Computed values

Formula & Case & Theory & Remark & Ground-state Bader charge of Pt [e] & Q$_{Bader}$ of Pt (final state, incl. core-hole charge) [e] \\
\hline
bare (111)-oriented platinum surface & surface Pt atom (bonded to 9 Pt, and to Hf of the adsorbate; 0.1 Å above the adsorbate-free surface's top heavy atom; one of 2 alike) beside the adsorbed product of the step Hf(NMe2)4 → Hf(NMe2)3* + NMe2*, adsorbed at an areal density of 0.94/nm² & r²SCAN on r²SCAN+rVV10 geometries & the program warned about the relaxation's electronic state; the product may have lower forms & -0.26 & -0.16 \\